First-principles data

Ta₂AlC (P6₃/mmc), N trapped at a vacancy of Al, N coordinated by 3 Al and 2 Ta | r²SCAN | minimum N-Al distance: 1.93 Å | minimum N-Ta distance: 2.11 Å | distance from N to the nearest occupied ideal Al lattice site: 1.78 Å | d(N–nearest vacant Al site): 3.6 Å